DFT results

Sr$_5$V$_3$O$_{12}$(O$_2$) (P6$_3$/m, no. 176), at T = 300 K by DFT (r2SCAN) => lattice thermal conductivity within one 100 nm grain (a) 0.82 W/(m K), lattice thermal conductivity within one 100 nm grain (b) 0.82 W/(m K), lattice thermal conductivity within one 100 nm grain (c) 1.5 W/(m K)